First-principles data

SevenNet-l3i5 (machine-learned potential) run on Ge₆SSe₄Te (space group P3m1), neutral sulfur-on-selenium antisite defect (site 1 of 4), 36-atom cell, from the pure elements finished: E_f = 0.03 eV
HSE06 run on Ca₂CoNi₃P₄ (space group P4̄m2), neutral vacant calcium site, 40-atom cell, from the pure elements (remark: doubtful: it includes the strain energy of another functional's geometry) finished: E_f = 3.36 eV